Simulation summary

- bare (-111) surface of monoclinic HfO2, F atom (in C5HF6O2; bonded to C, and to Hf of the surface) of reacted hexafluoroacetylacetone (enol) (split into C5HF6O2 (on Hf) and H (on O)), coverage 0.76 per nm²: r²SCAN+rVV10 (remark: other products may be lower) bond length F-C 1.38 Å, bond length F-Hf (to the surface) 2.48 Å, height above the adsorbate-free surface's top heavy atom 1.3 Å
- gaseous Rh(Me-amd), name: (N,N'-dimethylacetamidinato)rhodium: ωB97M-V//ωB97X-D3(BJ) (remark: a ground state's spin is unsure) Rh 4d share of the orbital emptied by vertical ionization 85 %, Rh 5s share of the orbital emptied by vertical ionization 9 %, root-mean-square radius of the orbital emptied by vertical ionization 1.2 Å
- A15 IrNb3, r2SCAN structure: DFT (PBEsol) ballistic conductance per area (across the (001) plane) 0.573 ×10¹⁵ S/m², ballistic conductance per area (across the (110) plane) 0.587 ×10¹⁵ S/m², ballistic conductance per area (across the (111) plane) 0.609 ×10¹⁵ S/m²
- low-density a-InGaZnO4 (ρ = 4.75 g/cm³), random atom, defect-free: r²SCAN ΔSCF (remark: not checked against measurements; a learned potential made the glass) core-level Zn 2p binding-energy shift (relative to its element's mean in the defect-free film, mean over the 4 sites where it's bonded to 3 O) 0.54 eV, core-level Zn 2p binding-energy shift (relative to its element's mean in the defect-free film, mean over the 12 sites where it's bonded to 4 O) -0.19 eV
- Ir (Fm-3m), in compression along [110], other stresses relaxed: r2SCAN meta-GGA (remark: past the first instability in r2SCAN) distance between the Ir-Ir neighbours that the load stretches most (at 12% compressive strain) 2.726 Å, distance between the Ir-Ir neighbours that the load stretches most (at 14% compressive strain) 2.740 Å, distance between the Ir-Ir neighbours that the load stretches most (at 16% compressive strain) 2.768 Å, distance between the Ir-Ir neighbours that the load stretches most (at 17.4% compressive strain) 2.813 Å, distance between the Ir-Ir neighbours that the load stretches most (at 18% compressive strain) 2.839 Å, distance between the Ir-Ir neighbours that the load stretches most (at 18.5% compressive strain) 2.885 Å
- cleavage of hydrogen from surface-bound CH3NCH2, with CH3NCH and H both staying adsorbed, on Al3Ti(110) terminated by aluminum: rev-vdW-DF2 (remark: this method missed its lab check) activation barrier from the adsorbed reactant 0.51 eV, energy of the transition state relative to the gas-phase reactant -0.86 eV
- clean (110) facet of W, reaction HfCp(OMe)3 → C8H13HfO3* + H* (by C-H scission; HfCp(OMe)3 = (cyclopentadienyl)trimethoxohafnium) at a full inhibitor layer of (dimethylamino)trimethylsilane (bound by SiMe3(NMe2) → SiC5H14N* + ½ H2; 2.0 per nm²), less one molecule per cell,, 1.48 nm² cell, gas at 10 Pa: transition-state theory on optB88-vdW//r²SCAN+rVV10 (remark: not checked against measurements; with estimated vibrations) Arrhenius activation energy of the reaction from the adsorbed state (250 °C) 1.05 eV, log10 of the rate constant of the reaction from the adsorbed state in s⁻¹ (250 °C) 3.0, log10 of the reaction probability per collision (250 °C) 0.0
- reaction Mo(acac)3(g) + 9 H2O(g) → Mo(s) + 15 CO(g) + 39/2 H2(g), acac: acetylacetonate: RPBE//rev-vdW-DF2 (remark: this method missed its lab check, putting depositions too far uphill) electronic reaction energy 22.46 eV, reaction free energy with each gas at 1 bar (200 °C) 1.94 eV, reaction free energy with each gas at 1 bar (300 °C) -1.38 eV, reaction free energy with each gas at 1 bar (400 °C) -4.73 eV
- amorphous Al2O3 with 7.2 OH/nm², (tert-butyl)(dimethylamino)dimethylsilane adsorbed, 1.11 nm² cell, gas at 10 Pa: transition-state theory on HSE06-D3(BJ)//r²SCAN+rVV10 (remark: not checked against measurements; one patch of a glass that a learned potential made; the slab has a lower form) log10 of the equilibrium fractional coverage by the intact molecule, ignoring reactions (250 °C) -4.6
- reaction Ru(C2H5)Cp(CO)2* → Ru(cyclo[CCHCHCHCH])(C2H5)(CO)2* + H* on Ru(0001) precovered with 7.5 H per nm², 1.59 nm² cell: rev-vdW-DF2 (remark: this method missed its lab check on clean surfaces' barriers) activation barrier from the adsorbed reactant 0.20 eV, energy of the transition state relative to the gas-phase reactant -2.40 eV, energy of the transition state less that on the clean surface, both relative to the gas 0.22 eV
- the gas-phase dissociative electron attachment e⁻ + MoO2I → MoOI + O⁻: CCSD(T)//ωB97X-D3(BJ) (remark: not checked against measurements; some of this molecule's thresholds have a large triples correction) thermochemical threshold energy at 0 K 4.95 eV
- amorphous In-Ga-Zn-O (In:Ga:Zn = 3:1:2), O atom (bonded to 2 In and 1 Ga; 3.04 Å from the defect) at an O vacancy holding two H (charge +2; as one H on metal and a hydroxyl; the missing O was bonded to 4 In; nearest metals In at 2.0 Å, In at 2.2 Å, In at 2.3 Å, In at 2.5 Å and Ga at 3.5 Å): LAK on r²SCAN geometries (remark: such values missed their lab check; a learned potential made the glass; includes a lasting rearrangement of the glass) quadrupole coupling C_Q of ¹⁷O 4.06 MHz